First-principles data

Formula	Symmetry	System	Functional	Remark	Result
zincblende AlP	F-43m, No. 216	point defect Ti_Al	DD-RSH-CAM	-	d_min(Ti–P), q = +1 2.38 Å; displacement of Ti from the lattice site in charge state +1 0.07 Å; d_min(Ti–P), q = 0 2.43 Å; displacement of Ti from the lattice site in charge state 0 0.06 Å; d_min(Ti–P), q = -1 2.47 Å; displacement of Ti from the lattice site in charge state -1 0.01 Å
bare Mo(110)	-	reaction HfI4 → HfI3* + I*, 1.12 nm² cell	RPBE//r2SCAN+rVV10	not checked against measurements; the path is probably at a poor site	reaction energy before product desorption, relative to the separated reactants, with the surface annealed -2.81 eV